## LuIr4Au (space group F-43m), on the lattice of LuNi4Au
r2SCAN results
remark: without LO-TO splitting
highest-frequency Γ mode without LO–TO splitting: 414 cm^-1

## Co3 Fe1 Ni2 (space group P2/m)
r2SCAN results
remark: without LO-TO splitting
highest-frequency Γ mode without LO–TO splitting: 293 cm^-1

## In1 V2 (space group I4/mmm)
PET-OMat-S (machine-learned potential) results
remark: without LO-TO splitting
highest-frequency Γ mode without LO–TO splitting: 286 cm^-1

## S1 Sc2 Te2 (space group R-3m)
r²SCAN+D3(BJ) results
remark: without LO-TO splitting
highest-frequency Γ mode without LO–TO splitting: 282 cm^-1

## Br6 Ge1 K2 Pb1 (space group R3)
HSE06 results
remark: without LO-TO splitting
highest-frequency Γ mode without LO–TO splitting: 178 cm^-1

## CaNa2SiSTe3 (space group Cm)
PBEsol results
remark: without LO-TO splitting
highest-frequency Γ mode without LO–TO splitting: 486 cm^-1

## C2 Cr2 Nb1 (space group R-3m), [1-100] axis strained uniaxially by +1.5%
PBEsol results
remark: without LO-TO splitting
highest-frequency Γ mode without LO–TO splitting: 628 cm^-1

## Cs4 Si1 Sn1 Zn2 (space group Amm2)
HSE06 results
remark: without LO-TO splitting
highest-frequency Γ mode without LO–TO splitting: 323 cm^-1

## Cu2 Ge1 Mg1 Te4 (space group I-4)
PET-MAD-S 1.6 (machine-learned potential) results
remark: without LO-TO splitting
highest-frequency Γ mode without LO–TO splitting: 266 cm^-1

## N2S3O2 (space group C2/c), at 2 GPa
HSE06+D3(BJ) results
remark: without LO-TO splitting
highest-frequency Γ mode without LO–TO splitting: 1269 cm^-1

## Rh5 Zn1 (space group P4/mmm), under biaxial strain of +1.6% in the (001) plane
PBEsol results
remark: without LO-TO splitting
highest-frequency Γ mode without LO–TO splitting: 241 cm^-1

## Hg4 S1 Se1 Te2 (space group I-42m), [110] axis strained uniaxially by -2.4%
PET-OMat-S+D3(BJ) (machine-learned potential) results
remark: without LO-TO splitting
highest-frequency Γ mode without LO–TO splitting: 235 cm^-1

## YAuSe2 (space group R-3m)
PBEsol results
remark: without LO-TO splitting
highest-frequency Γ mode without LO–TO splitting: 259 cm^-1

## Hg1 Si1 Sr1 (space group P6$_{3}$/mmc), [0001] axis strained uniaxially by +1.6%
PET-MAD-S 1.6 (machine-learned potential) results
remark: without LO-TO splitting
highest-frequency Γ mode without LO–TO splitting: 246 cm^-1

## Ca2 Sr1 Zn3 (space group P4/mmm)
PBEsol results
remark: without LO-TO splitting
highest-frequency Γ mode without LO–TO splitting: 179 cm^-1

## CaPdRuGe2 (space group I-4m2)
PBEsol results
remark: without LO-TO splitting
highest-frequency Γ mode without LO–TO splitting: 262 cm^-1

## Al1 F6 K1 Tl2 (space group Fm-3m)
WC results
remark: without LO-TO splitting
highest-frequency Γ mode without LO–TO splitting: 575 cm^-1

## Al2 Ga1 In2 P5 (space group I-4m2), under +0.75% shear between [110] and [001]
r2SCAN results
remark: without LO-TO splitting
highest-frequency Γ mode without LO–TO splitting: 443 cm^-1

## Fe1 Lu2 Mn3 (space group R-3m)
SevenNet-0 (machine-learned potential) results
remark: without LO-TO splitting
highest-frequency Γ mode without LO–TO splitting: 229 cm^-1

## Hf2 S2 Se4 Ti1 (space group P3m1), under biaxial strain of -4.5% in the (0001) plane
r²SCAN+D3(BJ) results
remark: without LO-TO splitting
highest-frequency Γ mode without LO–TO splitting: 352 cm^-1

## potassium lanthanum sulfide (space group R-3m)
HSE06 results
remark: without LO-TO splitting
highest-frequency Γ mode without LO–TO splitting: 245 cm^-1

## F1 Rb3 Te1 (space group Pm-3m), under biaxial strain of +1% in the (001) plane
LDA results
remark: without LO-TO splitting
highest-frequency Γ mode without LO–TO splitting: 218 cm^-1

## Br6 P1 Rb1 (space group C2/m), +3% biaxial (001) strain at constant perpendicular cell length
PBEsol results
remark: without LO-TO splitting
highest-frequency Γ mode without LO–TO splitting: 351 cm^-1

## GaSb3SeTe5 (space group Pm)
r²SCAN+D3(BJ) results
remark: without LO-TO splitting
highest-frequency Γ mode without LO–TO splitting: 188 cm^-1